the reaction SiH4* → SiH3* + H* on Co/Si-terminated CoSi2(110) by harmonic transition-state theory on optB88-vdW//rev-vdW-DF2 (remark: the same calculation in rev-vdW-DF2 missed its lab check on barriers; it probably has a faster way to split; no saddle, as the path falls straight to the products; a reactant or product has no intact minimum) → lg(k_rev/s⁻¹) at 300 °C, site-normalised, unit coverages 7.1
the reaction Ru(cymene)* + O* → Ru(cyclo[C(CH(CH3)2)CHCHC(CH2)CHCH])* + OH* on Ru(0001), cymene: p-cymene by harmonic transition-state theory on r2SCAN+rVV10//rev-vdW-DF2 (remark: the same calculation in rev-vdW-DF2 missed its lab check on barriers; an adsorbate's ring lies on the surface, and has nearly left its metal; no saddle, and the path may rise further) → lg(k_rev/s⁻¹) at 300 °C, site-normalised, unit coverages 0.3
the reaction Ir(C2H4)2(acac)* → Ir(C2H4)2* + acac* on Ir(100), acac: acetylacetonate by harmonic transition-state theory on rev-vdW-DF2 (remark: this method missed its lab check on barriers; a bond is so stretched that an adsorbate may be little more than its pieces; it probably has a faster way to split; DFT didn't follow the whole path) → lg(k_rev/s⁻¹) at 300 °C, site-normalised, unit coverages 0.3
F atom transfer from adsorbed SiF₂I₂ to the Si-terminated Mo₅Si₃(110) surface, leaving SiFI₂* by harmonic transition-state theory on RPBE//rev-vdW-DF2 (remark: the path may rise further; only an estimate, as no saddle converged) → lg(k_rev/s⁻¹) at 300 °C, site-normalised, unit coverages 9.1, log₁₀ of the surface reaction probability per collision from the gas phase at 300 °C -9.1
elementary step Si₂H₆* → SiH₃SiH₂* + H* on the Si termination of tetragonal WSi₂(112) at 8.0 nm⁻² Cl precoverage, in-plane cell area 1.24 nm² by harmonic transition-state theory on r2SCAN+rVV10//rev-vdW-DF2 (remark: the same calculation in rev-vdW-DF2 missed its lab check on clean surfaces' barriers; the surface itself rearranges; the layer rearranges into a lower form than its reference; the layer rearranges into a higher form than its reference, and a lower one may exist; the layer has a lower arrangement that the search missed; the saddle has no imaginary mode on a rigid slab; may include a further rebuilding of the surface) → lg(k_rev/s⁻¹) at 300 °C, site-normalised, unit coverages 10.9
elementary step HI* → H* + I* on the (110) surface of RhAl terminated by both Al and Rh, pre-covered with 7.9 P per nm², in-plane cell area 1.01 nm² by harmonic transition-state theory on RPBE//rev-vdW-DF2 (remark: the surface itself rearranges; the layer rearranges into a lower form than its reference; the layer has a lower arrangement that the search missed; the search may have missed a lower arrangement of the layer; the products may have a lower form, or attract; no saddle, as the path falls straight to the products; may be too fast, as any rise to the separated fragments isn't counted; a reactant or product has no intact minimum) → lg(k_rev/s⁻¹) at 300 °C, site-normalised, unit coverages 9.9
surface reaction Ni(CO)₄_ads → Ni(CO)₃_ads + CO_ads on Ni₂Al₃(101̄1), Al termination by harmonic transition-state theory on optB88-vdW//rev-vdW-DF2 (remark: the same calculation in rev-vdW-DF2 missed its lab check on barriers; a bond is so stretched that an adsorbate may be little more than its pieces) → lg(k_rev/s⁻¹) at 300 °C, site-normalised, unit coverages 4.4
surface reaction SiH₄(ads) → SiH₃(ads) + H(ads) on Co/Si-terminated CoSi(100) initially covered with CO at 3.4 per nm², in-plane cell area 1.17 nm² by harmonic transition-state theory on rev-vdW-DF2 (remark: this method missed its lab check on clean surfaces' barriers) → lg(k_rev/s⁻¹) at 300 °C, site-normalised, unit coverages 9.3, log10 of the probability of reaction per impinging gas molecule at 300 °C, provided the layer does not block it 0.0